formula & case & method & remark & enthalpy at 298 K with respect to the infinitely separated reactants [kJ mol⁻¹] \\
\hline
intermediate of the proton-transfer (protolysis) reaction Pt(CH$_{3}$O)F$_{5}$ + CH$_{3}$OH → Pt(CH$_{3}$O)$_{2}$F$_{4}$ + HF in the gas phase & triplet, whose only reacting bonds are the old Pt-F and the new H-F & PBE0-D3(BJ)//ωB97X-D3(BJ) & not checked against measurements; a species has a lower, rearranged form; strong spin-orbit coupling is left out & -24.0 \\
the reactant complex of the gas-phase oxidative addition Rh(acac)(CO) + HF → RhH(acac)F(CO) & singlet; acac: acetylacetonate & PW6B95-D3(BJ)//ωB97X-D3(BJ) & not checked against measurements & -57.3 \\
the reactant complex of the gas-phase protolysis Al(CH3)3 + (CH3)2NNH2 → Al(CH3N(CH3)NH)(CH3)2 + CH4 & singlet & ωB97M-V//ωB97X-D3(BJ) & not checked against measurements & -113.0 \\
encounter complex in the gas-phase protolytic reaction of In(CH$_{3}$)$_{2}$(OH) with H$_{2}$O yielding In(CH$_{3}$)(OH)$_{2}$ and CH$_{4}$ & singlet & ωB97M-V//ωB97X-D3(BJ) & not checked against measurements & -60.0 \\
product complex of the gas-phase protolysis RhCp(CO)2 + CH3CH2OH → Rh(CH3CH2O)(CO)2 + CpH & singlet & PBE0-D3(BJ)//ωB97X-D3(BJ) & not checked against measurements & 75.3 \\
entrance-channel complex of gas-phase protonolysis, Nb(N(CH$_{3}$)$_{2}$)5 + H$_{2}$O$_{2}$ → Nb(N(CH$_{3}$)$_{2}$)4(OOH) + HN(CH$_{3}$)$_{2}$ & singlet & PBE0-D3(BJ)//ωB97X-D3(BJ) & not checked against measurements & -27.9 \\
the reactant complex of the gas-phase protolysis Si(CH3)3(N(CH3)2) + CH3CH2OH → Si(CH3)3(OCH2CH3) + HN(CH3)2 & singlet & PBE0-D3(BJ)//ωB97X-D3(BJ) & not checked against measurements & -30.8 \\
the reactant complex of the gas-phase abstraction TiCpCl3 + GeH3 → TiCpCl2 + GeH3Cl & doublet & r²SCAN-D4//ωB97X-D3(BJ) & not checked against measurements & -5.0 \\
intermediate of the gas-phase oxidative addition MoHCp(CO)2 + CH4 → MoH2(CH3)Cp(CO)2 & singlet, with both the old and the new bonds, off the path & PW6B95-D3(BJ)//ωB97X-D3(BJ) & not checked against measurements & -41.8 \\
prereaction complex for the ligand exchange Si(OCH$_{3}$)$_{4}$(g) + Zn(C$_{2}$H$_{5}$)$_{2}$(g) → Si(CH$_{2}$CH$_{3}$)(OCH$_{3}$)$_{3}$(g) + Zn(C$_{2}$H$_{5}$)(CH$_{3}$O)(g) & singlet & r²SCAN-D4//ωB97X-D3(BJ) & not checked against measurements & -33.4 \\
exit-channel complex of the gas-phase GeCl$_{4}$ + Ga(CH$_{3}$)$_{3}$ → GeCl$_{3}$CH$_{3}$ + Ga(CH$_{3}$)$_{2}$Cl ligand exchange & singlet & PW6B95-D3(BJ)//ωB97X-D3(BJ) & not checked against measurements & -131.6 \\
the product complex of the gas-phase protolysis Ti(CH3CH(CH3)O)4 + HCOOH → Ti(CH3CH(CH3)O)3(HCOO) + CH3CH(CH3)OH & singlet & PBE0-D3(BJ)//ωB97X-D3(BJ) & not checked against measurements & -68.7 \\
prereaction complex for the ligand exchange MoH$_{2}$(O)Cl$_{2}$(g) + AlH$_{3}$(g) → MoH$_{3}$(O)Cl(g) + AlH$_{2}$Cl(g) & singlet & ωB97M-V//ωB97X-D3(BJ) & not checked against measurements & -107.5 \\
reactant complex of the gas-phase ligand exchange MoH2(EtCp)2 + AlCl3 → MoH(EtCp)2Cl + AlHCl2 & singlet & PBE0-D3(BJ)//ωB97X-D3(BJ) & not checked against measurements & -156.9 \\
product complex of the gas-phase ligand exchange Co(tmeda)Cl2 + Zn(C2H5)2 → Co(tmeda)(C2H5)Cl + Zn(C2H5)Cl & quartet; tmeda: tetramethylethylenediamine & PW6B95-D3(BJ)//ωB97X-D3(BJ) & not checked against measurements & -45.5 \\